DFT results

When Hf substituting for Zr (site 2 of 2) in CaZr3N4 (P63/mmc) (1 in 18) is calculated with r2SCAN, the density of states within about 0.4 eV of the Fermi energy is 0.242 states/eV per atom.

We ran HSE06 on Sc$_{3}$AsS (#11) and found that its density of states within about 0.4 eV of the Fermi energy is 0.436 states/eV per atom.